Computed values

CdCaSb2 (P4/nmm, #129) was studied in r2SCAN+rVV10, where its enthalpy of formation equals -0.62 eV per atom.
thallium magnesium chloride (Pm-3m, #221) was studied in r2SCAN+rVV10, where its frequency of the lowest-lying optic mode at the zone centre equals 37 cm^-1, its maximum zone-center phonon frequency with LO-TO splitting equals 349 cm^-1 and its 1/ε∞ − 1/ε_0 equals 0.243.
Within PBEsol, quasi-harmonic to first order, BiNd2N (P4/nmm, #129) is found to have a PBEsol mean coefficient of linear thermal expansion (CLTE) between 300 and 1000 K of 9.7 ppm/°C, a PBEsol coefficient of linear thermal expansion (CLTE) at 300 K, averaged over the three axes of 9.3 ppm/°C and an average Grüneisen parameter at 300 K (PBEsol) of 1.22.
Within PBEsol, with the gap widened to HSE06's, LuHSe (P-6m2, #187) (carriers: holes) is found to have an ion-clamped dielectric constant (Eg increased to the HSE06 value) of 8.1 and a static dielectric constant with the band gap corrected to the HSE06 value of 16.0.
holmium oxychloride (P4/nmm, #129) was studied in r2SCAN+D4 (remark: 4f moments left out), where its net spin moment equals 0.00 μ_B/atom.
Within r²SCAN, SnCa (P4/mmm, #123) is found to have a density of 4.76 g/cm³, a signed distance to the hull of all other phases (positive above) of 63 meV atom⁻¹, a cohesive energy per atom of 3.36 eV per atom and an electronic DOS g(EF) of 0.30 per eV per atom.
MgTeO4 (P2_1/c, #14) was studied in r²SCAN, where its computed Eg equals 2.18 eV.
Within r²SCAN, RhSrP (P6_3/mmc, #194) is found to have a net spin moment of 0.00 μ_B/atom.
Pb2La2SrAs4 (P-3m1, #164) was studied in r2SCAN with spin-orbit coupling, where its r²SCAN bandgap Eg with SOC equals 0.04 eV.
potassium fluoroberyllate (Pnma, #62) was studied in HSE06, on the structure from r2SCAN+rVV10, of the electrons alone, at long wavelengths, where its HSE06 refractive index equals 1.382 and its birefringence at the HSE06 level equals 0.007.
β-strontium cyanamide was studied in r²SCAN, where its electronic dielectric constant equals 3.02, its frequency of the lowest-lying optic mode at the zone centre equals 205 cm^-1 and its maximum zone-center phonon frequency with LO-TO splitting equals 2188 cm^-1.
Within r²SCAN, CaLuC4 (C2/m) is found to have an enthalpy of formation of -0.23 eV per atom.
Within rev-vdW-DF2, beta-zirconium nitride iodide is found to have an average volume per atom of 21.0 Å^3/atom.
vacancy-ordered double perovskite cesium hafnium bromide was studied in r2SCAN+rVV10, averaged at 300 K, where its avg. mh* equals 1.67 m₀.
Within GGA-PBE, MgY2Ge2 (P4/mbm, #127) is found to have an enthalpy of formation of -0.80 eV per atom.
Within G0W0 with spin-orbit coupling, TlNa2SbS4 (P-42_1c, #114) is found to have a computed Eg of 3.29 eV.
As measured, CdS (phase not stated) has a band gap of 2.4 eV (direct, bulk). CdS (P63/mmc) was studied in HSE06+D3, where its computed Eg equals 2.11 eV.
Within PBEsol, from the optical spectrum, CdMg2Ca2 (I4/mmm, #139) (wavelength: 532, thickness: 10) is found to have a Drude plasma energy ħω_p of 5.37 eV.
NiSc2LiC4 (Immm, #71) was studied in r²SCAN, where its density equals 3.98 g/cm³, its signed distance to the hull of all other phases (positive above) equals 93 meV atom⁻¹, its cohesive energy per atom equals 5.89 eV per atom and its electronic DOS g(EF) equals 0.18 per eV per atom.
Th4MoRuC4 (Cmmm) was studied in r²SCAN, where its maximum on-site magnetic moment equals 0.57 μ_B, its spontaneous magnetization equals 0.00 T, its absolute DOS spin polarization at EF equals 0.0 % and its energy of the lowest non-ferromagnetic order relative to the ferromagnetic state equals -20 meV per magnetic atom.
AcGeTe6 (Cm, #8) (wavelength: 633, thickness: 10) was studied in r2SCAN+D4, from the optical spectrum, where its Drude plasma energy ħω_p equals 5.41 eV.
W2PbTl2O8 (R-3m, #166) was studied in r2SCAN+rVV10, where its computed Eg equals 3.81 eV.
Within r²SCAN, Sn2SrAs2 (R-3m, #166) is found to have a plasmonic quality factor −ε1/ε2 at 532 nm of 0.00, a spectral reflectance at 532 nm of 46 % and a visible light transmittance of a film 10 nm thick of 25 %.
Os2Hf Laves phase was studied in r²SCAN, where its fraction of incident solar radiation absorbed by a flat surface equals 35 %, its plasmonic quality factor −ε1/ε2 at 450 nm equals 0.25, its spectral reflectance at 450 nm equals 60 % and its polarised reflectance contrast ΔR at 450 nm equals 3 points.